LAK on r2SCAN geometries run on a-In-Ga-O (cation ratio In:Ga = 2:1), O atom (bonded to 3 In; 2.76 Å from the defect) at an O vacancy holding two H (charge +2; as one H on metal and a hydroxyl; the missing O was bonded to 4 In; nearest metals In at 2.1 Å, In at 2.2 Å, In at 2.5 Å, In at 2.6 Å and Ga at 3.6 Å) (remark: such values missed their lab check; a learned potential made the glass) finished: C_Q (e²qQ/h) of ¹⁷O = 5.31 MHz
HSE06 on r2SCAN geometries run on a-In-Zn-O (cation ratio In:Zn = 2:1), O atom (bonded to 3 In and 1 Zn at 2.05 to 2.26 Å), pristine, quenched model 7 (remark: such values missed their lab check; a learned potential made the glass) finished: C_Q (e²qQ/h) of ¹⁷O = 3.71 MHz
LAK on r2SCAN geometries run on amorphous In-Ga-Zn oxide (In:Ga:Zn = 1:2:1), O atom (bonded to 4 In; 2.93 Å from the defect) at an O vacancy with one H 3.9 Å away (charge -1; as H on metal; the missing O was bonded to 1 In, 2 Ga and 1 Zn; the metals nearest to the vacant site are Ga at 1.8 Å, In at 2.0 Å, In at 2.2 Å, Zn at 2.5 Å and In at 3.2 Å) (remark: such values missed their lab check; a learned potential made the glass; the structure isn't a minimum in HSE06; metals trap two of the electrons, and in HSE06 such forms are almost never as stable as charge +1) finished: C_Q (e²qQ/h) of ¹⁷O = 2.21 MHz
DFT (r2SCAN) run on amorphous 1:4:1 indium-gallium-zinc oxide, O atom (bonded to 3 Ga at 1.80 to 2.18 Å), pristine, quenched model 7 (remark: such values missed their lab check; a learned potential made the glass) finished: C_Q (e²qQ/h) of ¹⁷O = 5.36 MHz, asymmetry ηQ of the quadrupole coupling tensor = 0.85
DFT (r2SCAN) run on amorphous In-Ga oxide (In:Ga = 1:5), O atom (bonded to 3 Ga; to 2 Ga without the defect; 3.90 Å from the defect) at interstitial H (charge -1; as a hydroxyl; nearest metals Ga at 2.2 Å, Ga at 2.3 Å, In at 2.7 Å, Ga at 3.3 Å and Ga at 3.6 Å) (remark: such values missed their lab check; a learned potential made the glass; the structure isn't a minimum in HSE06; it may ionize in a larger cell; metals trap two of the electrons, and in HSE06 such forms are almost never as stable as charge +1) finished: C_Q (e²qQ/h) of ¹⁷O = 5.45 MHz, asymmetry ηQ of the quadrupole coupling tensor = 0.27
HSE06 on r2SCAN geometries run on a-In-Ga-O (cation ratio In:Ga = 1:2), O atom (bonded to 3 Ga at 1.85 to 2.02 Å), pristine, quenched model 7 (remark: such values missed their lab check; a learned potential made the glass) finished: C_Q (e²qQ/h) of ¹⁷O = 6.38 MHz
DFT (r2SCAN) run on amorphous In-Ga-Zn oxide (In:Ga:Zn = 10:1:1), O atom (bonded to 1 In, 1 Ga and 1 Zn; 2.76 Å from the defect) at interstitial H (charge +1; as a hydroxyl; nearest metals In at 2.7 Å, In at 2.7 Å, In at 2.7 Å, In at 3.2 Å and In at 3.2 Å) (remark: such values missed their lab check; a learned potential made the glass; the structure isn't a minimum in HSE06) finished: C_Q (e²qQ/h) of ¹⁷O = -4.25 MHz, asymmetry ηQ of the quadrupole coupling tensor = 0.85
HSE06 on r2SCAN geometries run on a-Ga-Zn-O (cation ratio Ga:Zn = 1:2), O atom (bonded to 4 Zn at 1.90 to 2.01 Å), pristine, quenched model 5 (remark: such values missed their lab check; a learned potential made the glass) finished: C_Q (e²qQ/h) of ¹⁷O = -1.38 MHz
DFT (r2SCAN) run on amorphous 3:1:2 indium-gallium-zinc oxide, O atom (bonded to 3 In and 1 Zn; to 4 In without the defect; 3.74 Å from the defect) at interstitial H (charge -1; as H on metal; nearest metals Zn at 1.6 Å, Zn at 1.8 Å, Zn at 3.0 Å, Zn at 3.6 Å and Ga at 3.7 Å) (remark: such values missed their lab check; a learned potential made the glass; usually not the lowest form at this charge; includes a lasting rearrangement of the glass) finished: C_Q (e²qQ/h) of ¹⁷O = 2.32 MHz, asymmetry ηQ of the quadrupole coupling tensor = 0.06
HSE06 on r2SCAN geometries run on a-Ga-Zn-O (cation ratio Ga:Zn = 2:1), O atom (bonded to 2 Ga; 3.03 Å from the defect) at an O vacancy holding two H (charge 0; as two H on metals; the missing O was bonded to 2 Ga and 1 Zn; nearest metals Ga at 2.0 Å, Zn at 2.0 Å, Ga at 2.3 Å, Ga at 3.2 Å and Ga at 3.2 Å) (remark: such values missed their lab check; a learned potential made the glass) finished: C_Q (e²qQ/h) of ¹⁷O = -5.75 MHz
DFT (r2SCAN) run on amorphous 4:1:1 indium-gallium-zinc oxide, O atom (bonded to 1 In, 1 Ga and 1 Zn; 3.75 Å from the defect) at an O vacancy (charge +2; the missing O was bonded to 2 In, 1 Ga and 1 Zn; nearest metals Zn at 2.2 Å, Ga at 2.3 Å, In at 2.5 Å, In at 2.5 Å and Ga at 3.2 Å) (remark: such values missed their lab check; a learned potential made the glass; includes a lasting rearrangement of the glass) finished: C_Q (e²qQ/h) of ¹⁷O = 5.11 MHz, asymmetry ηQ of the quadrupole coupling tensor = 0.47
HSE06 on r2SCAN geometries run on a-In-Zn-O (cation ratio In:Zn = 1:3), O atom (bonded to 1 In and 3 Zn; 2.75 Å from the defect) at interstitial H (charge +1; as a hydroxyl; nearest metals Zn at 2.4 Å, In at 2.5 Å, Zn at 2.5 Å, In at 2.6 Å and Zn at 3.0 Å) (remark: such values missed their lab check; a learned potential made the glass) finished: C_Q (e²qQ/h) of ¹⁷O = -2.84 MHz
HSE06 on r2SCAN geometries run on a-Ga-Zn-O (cation ratio Ga:Zn = 1:5), O atom (bonded to 1 Ga and 3 Zn; to 1 Ga and 2 Zn without the defect; 3.48 Å from the defect) at interstitial H (charge +1; as a hydroxyl; nearest metals Zn at 2.4 Å, Zn at 2.5 Å, Zn at 2.6 Å, Zn at 2.6 Å and Ga at 2.8 Å) (remark: such values missed their lab check; a learned potential made the glass) finished: C_Q (e²qQ/h) of ¹⁷O = -1.73 MHz
DFT (r2SCAN) run on amorphous 5:1:6 indium-gallium-zinc oxide, O atom (bonded to 3 In and 1 Zn; 2.70 Å from the defect) at an O vacancy with one H 2.5 Å away (charge -1; as H on metal; the missing O was bonded to 2 In and 2 Zn; the metals nearest to the vacant site are In at 1.6 Å, In at 1.9 Å, In at 2.5 Å, Zn at 2.5 Å and Zn at 2.8 Å) (remark: such values missed their lab check; a learned potential made the glass; it may ionize in a larger cell; metals trap two of the electrons, and in HSE06 such forms are almost never as stable as charge +1; includes a lasting rearrangement of the glass) finished: C_Q (e²qQ/h) of ¹⁷O = 3.26 MHz, asymmetry ηQ of the quadrupole coupling tensor = 0.14
HSE06 on r2SCAN geometries run on a-Ga-Zn-O (cation ratio Ga:Zn = 5:1), O atom (bonded to 2 Ga and 2 Zn at 1.90 to 2.11 Å), pristine, quenched model 8 (remark: such values missed their lab check; a learned potential made the glass) finished: C_Q (e²qQ/h) of ¹⁷O = 2.59 MHz
HSE06 on r2SCAN geometries run on a-In-Zn-O (cation ratio In:Zn = 1:2), O atom (bonded to 1 In and 3 Zn; 3.73 Å from the defect) at an O vacancy (charge 0; the missing O was bonded to 2 In and 1 Zn; nearest metals In at 1.6 Å, Zn at 1.6 Å, In at 2.1 Å, Zn at 2.9 Å and Zn at 3.2 Å) (remark: such values missed their lab check; a learned potential made the glass) finished: C_Q (e²qQ/h) of ¹⁷O = 2.92 MHz